HO₂⁻-mediated Ge–Ge bond oxidation of the Ge model cluster Ge(GeH₃)₃–GeH₃ in water, microsolvated by 3 additional H2O, c(etchant) = 1 mol/L, oxidation in multiple steps by PBE0-D3(BJ)/SMD//B3LYP-D4 (remark: this method missed its lab check; no saddle was found, so a constrained structure stands in for it) -> Gibbs free energy of the first transition state (Ge-O bond formation and Ge-Ge bond cleavage) relative to the separated reactants at 25 °C 80.1 kJ mol⁻¹
amorphous InGaZnO4 of low density (5.53 g/cm³), O atom (bonded to 2 In and 1 Ga; 3.38 Å from the defect) at an O vacancy holding one H (charge +1; as H on metal; the missing O was bonded to 3 In and 1 Zn; nearest metals In at 1.8 Å, In at 2.5 Å, In at 2.8 Å, In at 2.9 Å and Zn at 3.0 Å) by LAK on r2SCAN geometries (remark: such values missed their lab check; a learned potential made the glass) -> ¹⁷O quadrupolar coupling constant C_Q 5.34 MHz
gas-phase dissociative ionization e⁻ + IrCp(chd) → Ir(chd) + Cp⁺ + 2 e⁻, chd: 1,3-cyclohexadiene by B2GP-PLYP-D3(BJ)//ωB97X-D3(BJ) (remark: not checked against measurements) -> E_th (thermochemical, 0 K) 13.89 eV
gas-phase reaction Zr(OMe)3(OiPr) → Zr(OMe)2(OiPr) + OMe by a collision-limit estimate on CCSD(T)//PBE0-D3(BJ) (remark: not checked against measurements) -> upper-bound log10 k(p→∞) at 200 °C, with k in s⁻¹ -32.6, upper-bound log10 k(p→∞) at 300 °C, with k in s⁻¹ -23.4, upper-bound log10 k(p→∞) at 400 °C, with k in s⁻¹ -16.9
CH₃NH₂(ads) on Al₃Ti(110) with Al termination by rev-vdW-DF2 -> ΔZPVE on adsorption 0.08 eV, net atoms-in-molecules (AIM) charge of the adsorbate -0.07 e, adsorption-induced work function shift Δφ for a surface area of 1.4 nm² per adsorbate -0.74 eV, wavenumber of the stiffest harmonic adsorbate mode 3373 1/cm
one sodium atom on a suspended hexagonal BN single layer with a four-atom nanopore centred on a missing B site, its three neighbours also missing by RPBE on r2SCAN+rVV10 geometries (remark: the same calculation in r2SCAN+rVV10 missed its lab check) -> E_bind at the most favourable binding site, free-atom reference, positive when bound 0.29 eV, transition-state energy relative to the isolated atom, for passage through the sheet 0.37 eV, ΔE at the most stable site, relative to an adatom on the defect-free sheet -0.31 eV, energy at the through-sheet saddle point with respect to an adatom on the defect-free sheet 0.35 eV
gas-phase electron-impact dissociative ionization ReOCl₂ + e⁻ → Cl⁺ + ReOCl + 2e⁻ by ωB97M-V//ωB97X-D3(BJ) (remark: not checked against measurements) -> E_th (thermochemical, 0 K) 17.29 eV
Al8Mo3 in C2/m, off-center Cl on Mo's site, the 2a Mo site, cell with β = 101° by PBEsol + defect scattering theory (remark: not checked against measurements; only the initial slope, as a whole at.% may add far less; may not be converged with the cell's size; may not be converged with the k-points) -> direction-averaged residual resistivity per atomic percent in the dilute limit 3780 μΩ cm per at.%
HfO₂ (monoclinic, (010) orientation) between TiN(001) electrode layers, Ti atom (bonded to 5 N at 1.97 to 2.15 Å; in the electrode's outer plane) in a stack by PBEsol ΔSCF on r2SCAN geometries (remark: atoms' shifts narrowly missed their lab check; one small model of the interface; the stack has a lower, rebuilt form) -> Ti 2p3/2 core-level binding energy referenced to E_F and calibrated against one experimental peak 455.46 eV, ΔE_B(Ti 2p) relative to the mean line inside the electrode -0.06 eV, initial-state Ti 2p binding-energy shift with respect to the average line position in the electrode interior -0.10 eV, final-state contribution to the Ti 2p core-level shift relative to the mean line inside the electrode 0.04 eV
3C-SiC (F-43m) with P on 3.12% of the C sites (1.5×10²¹ cm⁻³), periodic array of neutral dopants, at the undoped r2SCAN lattice, no spin-orbit coupling by r2SCAN (remark: the same calculation in HSE06 missed its lab check) -> electron effective mass from the plasma frequency (undoped host, rigid bands, same n) 0.372 m_e, unscreened plasma energy of the undoped host in the rigid-band approximation at the same electron concentration 2.37 eV
cyclic C(CHCH₂)CHCHCHCHCH adsorbed on the Mo(111) surface by rev-vdW-DF2 -> ΔZPVE on adsorption -0.15 eV, net atoms-in-molecules (AIM) charge of the adsorbate -1.47 e, adsorption-induced work function shift Δφ for a surface area of 1.2 nm² per adsorbate -0.52 eV, wavenumber of the stiffest harmonic adsorbate mode 3074 1/cm
O at the Σ7 (111) twist grain boundary in fcc Cu, interstitial segregant, 0.86 atoms/nm² of boundary by r2SCAN + Landauer transport (remark: this method missed its lab check on pure metals' clean boundaries; the solute changed the boundary's structure; may not be converged) -> added area-specific resistance vs. the undoped boundary 0.076 fΩ m², specific resistance 0.180 fΩ m², mean electron reflection probability 16.7 %, specific Landauer conductance (per unit area) 0.9288 ×10¹⁵ S/m²
wurtzite AlN with Mg on 8.33% of the cation sites and Si on 8.33% of the cation sites, (0001) film at +3% biaxial strain, one quasi-random Al40Mg4Si4N48 cell by LDA (remark: not checked against measurements) -> stiffened longitudinal acoustic velocity along c 9.96 km/s
C dangling bond (backed by three C) near the interface of SiO2 on diamond(111), 0.8 Å into the diamond from interface 2, total charge 0, reaction: C• + H2 → C-H + H by r2SCAN (remark: one path at one site in one model; not checked against measurements) -> forward barrier height 0.07 eV, energy of the transition state relative to the final state 0.25 eV, reaction energy -0.18 eV
reaction SiI₃* → SiI₂* + I* on Ru/Si-terminated CsCl-type RuSi(110) by harmonic transition-state theory on optB88-vdW//rev-vdW-DF2 (remark: the same calculation in rev-vdW-DF2 missed its lab check on barriers) -> log10 k_f(200 °C) in s⁻¹ 11.4, log10 k_f(300 °C) in s⁻¹ 11.6, log10 k_f(400 °C) in s⁻¹ 11.8, log10(k_rev/s⁻¹) at 300 °C, per site at unit coverages 11.6
amorphous WO3 with 4.1 OH per nm² (a model of tungsten's native oxide), reaction [C2H3O2]* + HfCl4 → Cl* + [C2H3O2]HfCl3 at a full inhibitor layer of acetic acid (bound by AcOH + OH* → C2H3O2* + H2O; 3.4 per nm²), 1.46 nm² cell, gas at 10 Pa by transition-state theory on rev-vdW-DF2//r2SCAN+rVV10 (remark: not checked against measurements; an unconfirmed saddle; one patch of a glass that a learned potential made; with estimated vibrations) -> log10(net TOF / s⁻¹) at 150 °C, without competing reactions -13.5, log10(net TOF / s⁻¹) at 250 °C, without competing reactions -11.1, log10(net TOF / s⁻¹) at 350 °C, without competing reactions -9.5
gas-phase reaction ZnMeCl → ZnCl + Me by r2SCAN-D4//PBE0-D3(BJ) (remark: the same calculation in ωB97M-V missed its lab check) -> bond dissociation enthalpy, ΔH_298 295.5 kJ mol⁻¹
the reaction Al(N(CH3)2)(Me-amd)* → Al(Me-amd)* + N(CH3)2* on Al/Ir-terminated IrAl(110), Me-amd: N,N'-dimethylacetamidinate by RPBE//rev-vdW-DF2 -> activation energy from the adsorbed reactant 0.79 eV
Pd₂Al₃ in P3̄m1, antisite Al on the Pd sublattice by PBEsol + dilute-defect thermodynamics (remark: not checked against measurements) -> effective defect formation energy in the stoichiometric compound at low temperature 0.57 eV
CH₃C(CH₃)NH(ads) on Al₃Ta(110) with Al termination by rev-vdW-DF2 (remark: this method missed its lab check on binding energies) -> ΔG_ads (harmonic approximation, 200 °C, 10 Pa) 0.01 eV, ΔG_ads (harmonic approximation, 300 °C, 10 Pa) 0.26 eV, ΔG_ads (harmonic approximation, 400 °C, 10 Pa) 0.50 eV
Ta(NMe2)5 adsorbed on bare C54-TiSi2(001), intact molecule, surface coverage 0.64 nm^-2 by rev-vdW-DF2 (remark: not checked against measurements; the thin slab distorts; the surface is metastable, as it has a lower form; at best metastable, as a reacted form is lower in r2SCAN+rVV10) -> adsorption energy E_ads (negative = exothermic) -1.46 eV
strontium-doped ZrO₂ in the polar Pca2_1 phase, Sr on 3.12% of cation sites with compensating V_O on 1.56% of O sites, (001)-oriented film, ε = 0% (biaxial), one Zr₃₁SrO₆₃ special quasirandom structure, monodomain, x1 along the long cell axis, x3 along P referenced to fluorite by r2SCAN (remark: not checked against measurements) -> elastic modulus C11 338 GPa, elastic modulus C22 363 GPa, elastic modulus C33 363 GPa, elastic modulus C23 120 GPa, elastic modulus C13 102 GPa, elastic modulus C12 130 GPa
alpha-cobalt metal, substitutional Cd by PBEsol (remark: the same calculation in RPBE missed its lab check) -> relaxation volume 7.7 Å3, rate of change of formation energy with (001) in-plane biaxial tensile strain -165 meV/%, strain coefficient of the formation energy for uniaxial stress along [100], tension positive -48 meV/%
single Ag adatom on the Ru(0001) surface by r2SCAN+rVV10 (remark: the program warned about an electronic state) -> minimum adatom–Ru distance in the ground-state adsorption geometry 2.73 angstrom, adatom height at the lowest-energy site, relative to the outermost atom of the clean surface 2.22 angstrom, Bader partial charge at the energetically preferred site 0.04 e, adatom local spin magnetic moment, magnitude, by Hirshfeld analysis at the energetically most favourable site 0.00 μ_B, hcp versus fcc hollow energy difference, hcp minus fcc -0.004 eV
[Ge(HO₂)(OH)₅]2− in water, octahedral, singlet, ligand bound by 1 O, protonated at O; ligand, in any protonation state: peroxide by ωB97M-V/SMD//B3LYP-D4 with 12 explicit outer waters -> combined IAO charge of all outer-sphere H2O molecules -0.71 e
bare InP(110), Hf atom (in C6H18HfN3; bonded to 3 N, and to P of the surface) of the adsorbed product of the step Hf(NMe2)4 → Hf(NMe2)3* + NMe2*, coverage 0.68 per nm² by HSE06 ΔSCF on r2SCAN+rVV10 geometries (remark: not checked against measurements; the product may have lower forms; less sure for a transition metal in a compound) -> change in hafnium 4f7/2 binding energy from Hf bound to 4 N in tetrakis(dimethylamino)hafnium gas 0.66 eV
gas-phase dissociation SiH3(nBu) → SiH3 + nBu by r2SCAN-D4//ωB97X-D3(BJ) (remark: not checked against measurements) -> bond cleavage energy at 0 K 3.27 eV
CHOH(ads) → HCO(ads) + H(ads) on NiSi(010) (Ni/Si termination, b < a < c) by rev-vdW-DF2 -> stretched O-H bond length in the TS geometry (bond breaking) 1.39 angstrom, ν_imag of the transition state (magnitude, slab frozen) 1100 1/cm, transition-state net Bader charge of the adsorbate -1.45 e, ZPE correction to E_a,fwd -0.22 eV
*TiI₂ → *TiI + *I on the N/Ti-terminated TiN(100) facet by harmonic transition-state theory on r2SCAN+rVV10//rev-vdW-DF2 (remark: the same calculation in rev-vdW-DF2 missed its lab check on barriers; the saddle has no imaginary mode on a rigid slab) -> log10 k_f(200 °C) in s⁻¹ -2.3, log10 k_f(300 °C) in s⁻¹ 0.3, log10 k_f(400 °C) in s⁻¹ 2.0, log10(k_rev/s⁻¹) at 300 °C, per site at unit coverages 8.6
HfO2, recoiling O atom, monoclinic baddeleyite structure, axes a < b < c, β = 99°, bonded to 4 Hf, 192-atom cell at 0 K, kicked along [-1 0.34 0.28], 20° from pointing at a bonded neighbour, on a line that passes 0.7 Å from the Hf atom 2.0 Å ahead by r2SCAN molecular dynamics (remark: this method missed its lab check in oxides; the pseudopotentials are a few % off in the closest collision; from the kinematics of one head-on collision with a free atom) -> threshold H ion energy for any lasting displacement damage 127 eV, threshold He ion energy for any lasting displacement damage 44.4 eV, threshold B ion energy for any lasting displacement damage 29.5 eV, threshold F ion energy for any lasting displacement damage 28.6 eV, threshold Ar ion energy for any lasting displacement damage 34.8 eV, threshold As ion energy for any lasting displacement damage 49.0 eV
gaseous Ir(PF3)3, name: tris(trifluorophosphine)iridium by ωB97M-V without VV10//ωB97X-D3(BJ) -> permanent dipole moment (PDM) 0.94 D
Si (Fd-3m) with In on 0.463% of the Si sites (2.3×10²⁰ cm⁻³), periodic array of neutral dopants, at the undoped r2SCAN lattice, no spin-orbit coupling by r2SCAN (remark: the same calculation in HSE06 missed its lab check) -> calculated Δ(E_C − E_V) on doping for the host-like band edges -0.068 eV